Relaxed structures from a DFT study of interstitial Ar in Al2SbAs (P-4m2)

They can include metastable forms and reference structures, such as a clean host or a free molecule. Learned potentials proposed many of the starting structures, and made any amorphous part.

A periodic cell (Al24ArAs12Sb12, charge +2), relaxed in DD-RSH-CAM with forces of up to 0.15 eV/Å left:
49
Lattice="-4.1789 -8.3578 -5.9181 4.1789 -8.3578 5.9181 -8.3578 4.1789 5.9181" pbc="T T T"
Al -4.34 -6.434 -4.125
As -2.137 -6.313 -2.928
As -6.418 -6.276 -2.832
Al -1.997 -12.604 -1.649
Al -2.03 -8.429 -1.625
Al -6.35 -8.368 -1.549
Al -2.153 -4.286 -1.531
Sb -8.588 -3.839 -0.167
Sb -4.098 -12.513 -0.056
Sb -4.163 -8.399 -0.08
Sb -8.421 -8.286 0.029
Sb -0.035 -0.045 0.03
Sb -0.079 -4.218 0.072
Sb -4.457 -4.026 0.124
Sb -0.078 -12.805 0.185
Al -8.445 -6.002 1.287
Al 0.089 -10.531 1.509
Al -3.84 -6.394 1.523
Al 0.119 -6.399 1.512
Al -4.142 -10.455 1.562
Al 0.025 -2.117 1.637
Al -8.357 -1.906 1.66
Al -4.164 -1.913 1.664
As -5.952 -5.367 1.996
As -6.304 -10.642 2.807
As -2.032 -10.414 2.841
As -10.345 -6.293 2.908
As 2.03 -10.531 3.035
As -1.902 -6.286 2.965
As -2.067 -2.069 2.988
As -6.264 -1.868 2.972
Ar -7.007 -7.411 3.56
Al -6.467 -12.661 4.147
Al -6.135 -3.986 4.123
Al -2.243 -12.427 4.233
Al -2.073 -8.396 4.276
Al 2.078 -8.404 4.332
Al -2.034 -4.171 4.31
Al -6.367 0.115 4.367
Al -6.228 -9.695 5.057
Sb -4.184 -8.285 5.849
Sb -8.218 -4.297 5.766
Sb -0.014 -8.295 5.888
Sb -4.163 -4.162 5.851
Al -4.308 -6.238 7.484
Al -0.032 -6.222 7.482
Al -4.233 -2.076 7.456
As -2.172 -6.334 8.766
As -6.233 -2.168 8.867

A periodic cell (Al24ArAs12Sb12, charge +1, net moment 1 μB), relaxed in DD-RSH-CAM:
49
Lattice="-4.1789 -8.3578 -5.9181 4.1789 -8.3578 5.9181 -8.3578 4.1789 5.9181" pbc="T T T"
Al -4.286 -6.4 -4.161
As -2.076 -10.429 -2.938
As -6.379 -6.3 -2.869
As -2.093 -6.286 -2.939
Al -2.054 -4.153 -1.661
Al -2.016 -12.577 -1.623
Al -6.33 -8.382 -1.553
Al -2.112 -8.358 -1.552
Al -6.328 -4.129 -1.629
Sb -8.538 -3.906 -0.157
Sb -4.131 -12.516 -0.055
Sb -4.162 -4.053 -0.13
Sb -4.232 -8.331 0.031
Sb -0.029 -4.2 0.013
Sb -0.03 -0.046 0.019
Sb -0.029 -12.762 0.141
Sb -8.379 -8.255 0.065
Al -4.09 -6.132 1.448
Al -8.51 -5.999 1.425
Al 0.081 -10.521 1.534
Al -4.155 -10.463 1.565
Al -0.011 -6.313 1.568
Al -0.003 -2.126 1.618
Al -4.169 -2.034 1.556
Al -8.305 -1.993 1.685
As -6.262 -5.236 2.222
As -6.314 -10.768 2.82
As -2.047 -10.458 2.866
As -2.099 -6.262 2.931
As 2.072 -6.295 2.942
As -2.103 -2.075 2.955
As -6.21 -1.943 2.99
Ar -6.707 -7.702 3.411
Al -6.426 -12.749 4.186
Al -2.093 -8.386 4.24
Al 2.082 -8.366 4.312
Al -2.059 -4.17 4.282
Al -6.255 -3.984 4.31
Al -6.281 0.065 4.369
Al -6.189 -9.734 5.045
Sb -4.14 -8.355 5.899
Sb -0.025 -8.327 5.861
Sb -8.338 -4.232 5.891
Sb -4.155 -4.135 5.857
Al -4.228 -6.228 7.426
Al -0.002 -6.252 7.454
Al -4.248 -2.066 7.471
As -2.122 -6.388 8.762
As -6.236 -6.252 8.842

A periodic cell (Al24ArAs12Sb12), relaxed in DD-RSH-CAM:
49
Lattice="-4.1789 -8.3578 -5.9181 4.1789 -8.3578 5.9181 -8.3578 4.1789 5.9181" pbc="T T T"
As -2.097 -10.423 -2.97
As -6.333 -6.283 -2.926
As -2.099 -6.272 -2.905
Al -2.137 -12.518 -1.632
Al -6.273 -8.372 -1.573
Al -2.086 -8.351 -1.572
Al -6.225 -4.181 -1.601
Al -2.068 -4.184 -1.58
Sb -0.101 -12.463 -0.011
Sb -8.354 -8.358 0.02
Sb -4.175 -8.356 0.002
Sb -8.262 -4.246 0.009
Sb -4.148 -4.162 -0.002
Sb -0.074 -0.095 -0.02
Al -0.123 -14.642 1.607
Al -4.191 -10.45 1.568
Al -0.042 -10.426 1.601
Al -8.347 -6.287 1.607
Al -4.157 -6.256 1.567
Al 0.018 -6.269 1.579
Al -8.247 -2.078 1.637
Al -4.152 -2.086 1.591
Al -0.016 -2.123 1.6
As 2.069 -10.476 2.939
As -6.267 -10.441 2.908
As -2.072 -6.255 2.939
As -6.246 -6.202 2.928
As -2.116 -10.437 2.972
As -6.195 -2.086 3.007
As -2.086 -2.099 2.981
Al -6.246 -12.644 4.289
Al 2.061 -8.39 4.285
Al -2.066 -8.331 4.307
Al -6.274 -8.241 4.293
Al -6.261 -4.17 4.348
Al -2.105 -4.189 4.332
Al -6.248 0 4.344
Ar -6.266 -10.447 5.924
Sb 0.008 -8.37 5.908
Sb -4.108 -8.268 5.917
Sb -8.351 -4.178 5.924
Sb -4.182 -4.172 5.931
Sb -0.013 -4.185 5.909
Sb -8.335 -0.01 5.919
Al -0.011 -6.28 7.477
Al -4.186 -6.238 7.521
Al -4.181 -2.089 7.5
As -2.084 -6.328 8.842
As -6.263 -2.096 8.876

A periodic cell (Al24ArAs12Sb12, charge +1, atomic moments summing to 0.5 μB), relaxed in r2SCAN+rVV10:
49
Lattice="-4.1789 -8.3578 -5.9181 4.1789 -8.3578 5.9181 -8.3578 4.1789 5.9181" pbc="T T T"
Al -4.284 -6.393 -4.159
As -6.376 -6.305 -2.865
As -2.094 -6.287 -2.928
Al -2.051 -4.151 -1.66
Al -2.015 -12.578 -1.621
Al -2.106 -8.364 -1.551
Al -6.317 -4.131 -1.636
Al -6.338 -8.383 -1.545
Sb -8.526 -3.908 -0.162
Sb -4.134 -12.518 -0.057
Sb -4.159 -4.047 -0.126
Sb -4.231 -8.328 0.03
Sb -0.025 -4.208 0.016
Sb -0.043 -0.052 0.029
Sb -0.025 -12.752 0.141
Sb -8.391 -8.257 0.071
Al -8.506 -5.997 1.425
Al 0.075 -10.515 1.541
Al -4.083 -6.13 1.454
Al -4.159 -10.463 1.565
Al -0.005 -6.32 1.569
Al -0.006 -2.134 1.626
Al -4.168 -2.025 1.562
Al -8.313 -1.987 1.678
As -6.254 -5.248 2.213
As -6.313 -10.776 2.821
As -2.053 -10.454 2.871
As -2.092 -6.26 2.932
As -10.43 -6.255 2.979
As -2.103 -2.071 2.959
As -6.218 -1.934 2.982
Ar -6.719 -7.707 3.405
Al -6.425 -12.749 4.199
Al -2.089 -8.381 4.241
Al 2.08 -8.364 4.307
Al -2.063 -4.168 4.282
Al -6.254 -3.986 4.287
Al -6.284 0.068 4.364
Al -6.198 -9.737 5.038
Sb -4.152 -8.349 5.882
Sb -0.02 -8.322 5.862
Sb -8.325 -4.236 5.882
Sb -4.163 -4.142 5.85
Al -4.228 -6.23 7.429
Al 0 -6.251 7.461
Al -4.244 -2.074 7.468
As -2.122 -6.38 8.765
As -6.237 -6.252 8.842
As -6.278 -2.114 8.857

A periodic cell (Al24ArAs12Sb12, charge +1, atomic moments summing to 0.5 μB), relaxed in r2SCAN+rVV10:
49
Lattice="-4.1789 -8.3578 -5.9181 4.1789 -8.3578 5.9181 -8.3578 4.1789 5.9181" pbc="T T T"
Ar -3.581 -6.048 -3.327
As -6.697 -6.254 -2.957
Al -2.149 -12.442 -1.731
Al -6.279 -8.355 -1.639
Al -6.346 -4.153 -1.62
Al -1.888 -8.423 -1.401
Al -1.889 -4.108 -1.362
Sb -4.155 -8.324 -0.062
Sb -4.179 -4.218 -0.053
Sb -8.283 -8.328 0.057
Sb -8.37 -4.142 0.059
Al -1.236 -14.513 0.872
Al -4.205 -10.436 1.525
Al -4.059 -2.115 1.547
Al -4.181 -6.274 1.59
Al -8.288 -6.236 1.634
Al -0.053 -10.518 1.687
Al 0.018 -6.242 1.651
Al -8.061 -2.078 1.653
Al 0.052 -1.916 1.674
As -6.258 -10.43 2.934
As -2.17 -10.437 2.95
As 2.026 -10.552 3.002
As -6.219 -6.272 3.012
As -2.099 -6.273 2.951
As 2.098 -6.263 2.987
As -10.392 -6.132 2.95
As -6.022 -2.083 3.021
As -2.037 -2.088 2.96
As -9.396 -2.093 3.684
Al -6.243 -8.394 4.333
Al -2.156 -8.356 4.315
Al 2.005 -8.417 4.253
Al -2.071 -4.19 4.301
Al -6.289 -12.449 4.353
Al -6.17 -4.179 4.364
Al -6.197 0.016 4.384
Sb 4.066 -8.32 5.849
Sb -8.453 -8.219 5.77
Sb -0.059 -8.367 5.9
Sb 0.013 -4.214 5.903
Sb -4.197 -8.362 5.985
Sb -4.104 -4.179 5.966
Sb -8.172 -4.227 6.092
Sb -8.179 0.121 6.122
Al -0.347 -6.291 7.504
Al -4.18 -2.079 7.528
Al -4.28 -6.26 7.552
As -2.28 -6.238 8.983
